Calculated properties

When the (110) surface of zinc-blende BP [F-43m] (4.8 Å film) is calculated with LAK, the work function φ is 6.09 eV. We ran r²SCAN+rVV10 on the (001) surface of orthorhombic V2Cl [No. 21] (23.0 Å film) and found that its work function φ is 4.57 eV. We ran WC on the (010) surface of monoclinic ordered Ta0.5Nb0.5P [No. 7] (14.1 Å film) and found that its work function φ is 3.96 eV. When the (11-20) surface of trigonal Pb3C2Ge [No. 156] (6.0 Å film) is calculated with PBE, the work function φ is 3.59 eV.